Computed values

MACE-MPA-0 (machine-learned potential) predicts that In_Al in Sc9ZrAl2 (space group No. 123) (1-in-4 replacement) has a ΔE_sub of -0.19 eV.
vdW-DF2 predicts that Ca_Sc (next to 5 Cl and 1 Co) in Sc7CoCl12 (space group No. 148) (1-in-14 replacement) (remark: doubtful: it includes the strain energy of another functional's geometry) has a ΔE_sub of -0.51 eV.
vdW-DF2 gives Ta_Ti in Zn2TiO4 (space group No. 95) (1-in-4 replacement) (remark: doubtful: it includes the strain energy of another functional's geometry) a ΔE_sub of 1.19 eV.
hybrid DFT (HSE06) predicts that La_Ca in Ca2Rh4InGa3 (space group No. 21) (1-in-6 replacement) has a ΔE_sub of -0.82 eV.
PET-OMAD-S+D3(BJ) (machine-learned potential) gives I_S (site 2 of 4) in In7GaSe4S4 (space group No. 156) (1-in-12 replacement) a ΔE_sub of 0.88 eV.
optB88-vdW gives Cu substituting for Ni in MgTiNi4 (space group F-43m) (1 in 16) (remark: doubtful: it includes the strain energy of another functional's geometry) a ΔE_sub of 0.48 eV.
optB88-vdW predicts that Sn substituting for Ta (next to 12 Co and 4 Ta) in TiTa3Co8 (space group P-4m2) (1 in 6) (remark: doubtful: it includes the strain energy of another functional's geometry) has a ΔE_sub of 0.84 eV.
r²SCAN+D3(BJ) gives P_Bi (3-fold site) in Bi2TeO5 (space group No. 39) (1-in-8 replacement) a ΔE_sub of -0.83 eV.
optB88-vdW predicts that Zn_In in Ba5Pt2In (space group No. 69) (1-in-4 replacement) (remark: doubtful: it includes the strain energy of another functional's geometry) has a ΔE_sub of 0.67 eV.
DFT (r2SCAN) gives Be_Al (site 1 of 3) in MoAl5 (space group No. 182) (1-in-40 replacement) a ΔE_sub of 0.89 eV.
DFT (r2SCAN) predicts that As_Se (site 4 of 4) in VMo2NbSe8 (space group No. 187) (1-in-24 replacement) (remark: doubtful: it includes the strain energy of another functional's geometry) has a ΔE_sub of 1.65 eV.
DFT (r2SCAN) gives Pt_B in Mg3BN3 (space group No. 194) (1-in-6 replacement) a ΔE_sub of 4.76 eV.
DFT (LDA) gives W_Se (site 1 of 2) in 3R-GaSe (1-in-14 replacement) (remark: doubtful: it includes the strain energy of another functional's geometry) a ΔE_sub of 6.29 eV.
PET-OMat-S (machine-learned potential) gives Sb_P (next to 3 Mo and 3 Ta) in TaNbMo4P6 (space group No. 187) (1-in-18 replacement) a ΔE_sub of 2.65 eV.
DFT (r2SCAN) gives Re_Ru in CsCl-type RuAl (1-in-16 replacement) a ΔE_sub of 1.32 eV.
AM05 predicts that Ca_Sr in Sr2Au3Al6 (space group No. 157) (1-in-6 replacement) (remark: doubtful: it includes the strain energy of another functional's geometry) has a ΔE_sub of -0.11 eV.
r²SCAN+D4 gives Cl_H (site 1 of 3) in FrRb4H5 (space group No. 71) (1-in-15 replacement) a ΔE_sub of -3.77 eV.
DFT (r2SCAN) gives Pb substituting for Bi in YBiO3 (space group C2/c) (1 in 8) a ΔE_sub of 1.35 eV.
DFT (r2SCAN) gives Cd_Bi in Cs3Bi2Cl9 (space group No. 150) (1-in-4 replacement) (remark: doubtful) a ΔE_sub of 1.38 eV.
hybrid DFT (HSE06) gives Mo_Fe in Zr5Fe2Pd (space group No. 140) (1-in-8 replacement) a ΔE_sub of -0.40 eV.
PBEsol+D3(BJ) predicts that Si_Se in tetradymite-type Bi2Se2Te (1-in-14 replacement) (remark: doubtful: it includes the strain energy of another functional's geometry) has a ΔE_sub of 2.02 eV.
DFT (r2SCAN) predicts that Cd_Au in Y2Au (space group No. 62) (1-in-8 replacement) has a ΔE_sub of 1.44 eV.
DFT (PBEsol) predicts that Bi substituting for Sb in VSbO5 (space group C2/c) (1 in 4) has a ΔE_sub of 2.27 eV.
PET-OMat-S (machine-learned potential) gives Bi_Se (site 1 of 4) in 6R-TaSe2 (space group No. 160) (1-in-16 replacement) (remark: doubtful: it includes the strain energy of another functional's geometry) a ΔE_sub of 1.79 eV.
SevenNet-l3i5 (machine-learned potential) predicts that Ru_Nb (6-fold site) in hexagonal perovskite Ba5Nb4O15 (1-in-4 replacement) has a ΔE_sub of 6.42 eV.
optB88-vdW predicts that Ti_Ga in AgCd2GaS4 (space group No. 31) (1-in-4 replacement) (remark: doubtful: it includes the strain energy of another functional's geometry) has a ΔE_sub of -0.99 eV.
DFT (LDA) predicts that Sb substituting for Ge in MgYGe (space group I4/mmm) (1 in 10) (remark: doubtful: it includes the strain energy of another functional's geometry) has a ΔE_sub of -0.46 eV.
DFT (PBEsol) gives In_Zn in Cd3ZnS4 (space group No. 160) (1-in-4 replacement) (remark: doubtful) a ΔE_sub of 1.02 eV.
DFT (LDA) predicts that Sc_Ca (9-fold site) in Ca2MgAsSb (space group No. 36) (1-in-12 replacement) (remark: doubtful: it includes the strain energy of another functional's geometry) has a ΔE_sub of 0.97 eV.
SOGGA predicts that Sc_Pd in Pd3In (space group No. 221) (1-in-24 replacement) (remark: doubtful: it includes the strain energy of another functional's geometry) has a ΔE_sub of -2.12 eV.
DFT (r2SCAN) predicts that Mg substituting for Hf in tetragonal SrHfO3 (space group I4/mcm) (1 in 8) has a ΔE_sub of 8.39 eV.
rVV10 gives Cl_S (next to 1 Nb and 2 Ta) in TaNb2WS8 (space group No. 25) (1-in-16 replacement) a ΔE_sub of -0.78 eV.